[r²SCAN] CuAs2O6(100) slab [C2/c], terminated by O over O, As and O: surface energy = 0.6 J/m2
[r2SCAN+rVV10 with HSE06 band edges] LiBaAs [P-6m2], substitutional Se impurity at the As site (Se(As)): transition level above valence band (+1/0) = 1.22 eV, transition level below conduction band (+1/0) = 0.01 eV
[HSE] Y0.875Ca0.125TiO3 [Pnma], chemically disordered alloy: computed band gap = 1.5 eV
[r2SCAN+U] ZrVF6 [Fm-3m]: net moment = 0.0 μB/atom
[r2SCAN+rVV10 with HSE06 band edges] Mg2Sn2As3P [C2], P vacancy, in the growth that favours it most: formation energy with Fermi level at valence band top (charge +3) = 1.75 eV, formation energy with Fermi level at valence band top (charge +2) = 1.75 eV, formation energy with Fermi level at valence band top (charge +1) = 1.23 eV, formation energy with Fermi level at valence band top (charge 0) = 1.86 eV, formation energy with Fermi level at valence band top (charge -1) = 2.71 eV
[r²SCAN] palladium(IV) fluoride (PdF4) [Fdd2], (010) surface, terminated by half a plane of F over half a plane of F and Pd (remark: The electron affinity lies outside the usual range, so it may be wrong): surface energy = 0.4 J/m2
[r2SCAN+U] CrVO4-type titanium(III) orthophosphate(010) slab, terminated by P over 2 O and 2 O: outer atoms move out from slab middle (P) = -0.04 Å
[r²SCAN] beta-tin(II) diphosphate: nearest neighbours (P–O) = 1.51 Å, nearest neighbours (Sn–O) = 2.11 Å
[r²SCAN] delafossite silver aluminium oxide(01-15) slab [R-3m], terminated by half a plane of Ag over O, from the bulk band edges: electron affinity = 2.8 eV
[PBE0] monoclinic ZrO2 [P21/c], vacancy of O next to a vacancy of O: binding energy (positive if they attract) (v_O(-1) + v_O(-1) → v_O–v_O(-2)) = 0.23 eV
[r2SCAN+rVV10] ordered MgSnAs0.5P1.5(11-1) slab [C2], terminated by MgSnP2 over MgSnAsP and, on the other side, terminated by MgSnAsP over MgSnP2: mean surface energy = 0.87 J/m², empty surface states below conduction bottom = 0.41 eV, mean tensile surface stress averaged over directions = 0.5 N/m
[r²SCAN] SrCuTeF(101) slab [P4/nmm], terminated by Sr over CuF: outer atoms move out from slab middle (Sr) = -0.34 Å
[r²SCAN] La4MgRu [F-43m], neutral vacant La site (Va(La)), 24f site at (0.31, 0, 0), La-rich conditions: unrelaxed formation energy = 1.80 eV, change of net moment = 0.0 μB
[r2SCAN+rVV10 with HSE06 band edges] ordered Mg0.25Cd0.75Te [P-43m], substitutional Al impurity at the Mg site (Al(Mg)), growth conditions giving the lowest defect formation energy: formation energy with Fermi level in mid gap = -0.10 eV
[r2SCAN+rVV10 with HSE06 band edges] Cd2ZnSe2S [Cmc21], substitutional N impurity at the S site (N(S)) (remark: further charges may be stable): unpaired electrons (charge 0) = 1, unpaired electrons (charge -1) = 0.00
[r²SCAN] BaBi2O6(10-10) slab [P-31m], terminated by half a plane of BaO2 over Bi: filled surface states above valence top = 0.43 eV, tensile surface stress averaged over directions = 0.2 N/m
[r²SCAN] TiV2C(021) slab [Cmcm], terminated by Ti over V: outer atoms move out from slab middle (Ti) = -0.11 Å
[r²SCAN] CaGa4 [I4/mmm], (101) surface, ending in Ca over Ga: work function = 2.6 eV
[r2SCAN with HSE06 band edges] NaBa3TaO6 [R-3c], substitutional N impurity at the O site (N(O)): zero phonon line (electron capture at charge 0) = 2.76 eV, relaxation energy (electron capture at charge 0) = 1.18 eV, mean phonon energy (electron capture at charge 0) = 44 meV, lower bound on the Huang Rhys factor (electron capture at charge 0) = 26.7, classical barrier to nonradiative capture (electron capture at charge 0) = 0.53 eV, emission peak if radiative (electron capture at charge 0) = 1.58 eV
[r2SCAN with HSE06 band edges] cryolite-type sodium hexafluoroscandate, F self-interstitial (F(i)): unpaired electrons (charge +1) = 0.00, unpaired electrons (charge 0) = 1, unpaired electrons (charge -1) = 0.00
[r2SCAN+rVV10 with HSE06 band edges] KTbS2 [R-3m], substitutional Cl impurity at the S site (Cl(S)) (remark: 4f levels left out): transition level above valence band (+1/0) = 3.13 eV, transition level below conduction band (+1/0) = 0.06 eV
[HSE] NiC6N2H4Br2(100) slab [Pmc21], terminated by half a plane of Br over NiC6N2H4, from the bulk band edges: ionization energy = 7.1 eV
[r²SCAN] CaSc2S4(001) slab [Pnma], terminated by S over CaS: outer atoms move out from slab middle (S) = 0.02 Å
[r²SCAN] NbGa2Al(101) slab [I-4m2], terminated by half a plane of Ga over Al: work function = 4.5 eV
[r2SCAN+rVV10 with HSE06 band edges] Bi2WO4(TeO3)2 [C2/c], substitutional Pb impurity at the Bi site (Pb(Bi)) (remark: further charges may be stable): emission width at 300 K (electron capture at charge 0) = 0.53 eV
[r²SCAN] aluminum orthovanadate (AlVO4) [C2221], (100) surface, terminated by Al over 2 O: filled surface states above valence top = 0.37 eV, empty surface states below conduction bottom = 0.63 eV, tensile surface stress averaged over directions = 0.4 N/m
[r2SCAN with HSE06 band edges] triclinic magnesium pyrovanadate, substitutional Si impurity at the vanadium site (Si(V)), Wyckoff position 2i (0.36, 0.29, 0.86): emission width at 300 K (electron capture at charge 0) = 0.67 eV
[r2SCAN+rVV10 with HSE06 band edges] AgMg2InTe4 [I-42m], Mg antisite on the In site (Mg(In)), growth conditions giving the lowest defect formation energy: formation energy with Fermi level at valence band top (charge 0) = 1.14 eV, formation energy with Fermi level at valence band top (charge -1) = 1.29 eV
[HSE] C2H7N4NaO2 [Pnma], (110) surface, ending in 2 H (out of H4N4) over H, HO (out of NaCHO2), C (out of CHN2), half a plane of H, HN2 (out of CHN2), NaCO (out of NaCHO2), H2N4 (out of H4N4) and H, from the bulk band edges: ionization energy = 7.2 eV
[r2SCAN+rVV10] GaSBr [Pca21]: layer spacing in the crystal = 8.06 Å, shortest contact between layers = 3.84 Å
[HSE] Mg2B24C [P-4n2], substitutional Al impurity at the C site (Al(C)): transition level above valence band (+3/+1) = 0.09 eV, transition level below conduction band (+3/+1) = 3.30 eV, transition level above valence band (+1/0) = 0.87 eV, transition level below conduction band (+1/0) = 2.52 eV, transition level above valence band (0/-1) = 1.52 eV, transition level below conduction band (0/-1) = 1.87 eV
[r2SCAN with HSE06 band edges] YBO2Se [Cmc21], Se antisite on the O site (Se(O)), 4a position (0, 0.12, 0.52), optimal growth conditions for forming this defect: formation energy with Fermi level in mid gap = 1.55 eV